DFT (LDA) run on Mg-Sc compound Mg3Sc (P63/mmc) finished: energy of mixing from Sc and Mg in the P63/mmc structure = -30.55 meV/atom